AuAl₈ [I4/mmm] | MACE-MPA-0 (machine-learned potential) | lowest optical phonon frequency at Γ (imaginary shown as negative) 43.37 1/cm
SnZn3 [Pm-3m] | PBEsol | compression modulus 68 GPa
CsRb₂PO₄ [I-42m] | TASK | electron band mass 0.50 m0
ordered HgSe₀.₂Te₀.₈ [I-4m2] | SevenNet-l3i5 (machine-learned potential) | compression modulus 35 GPa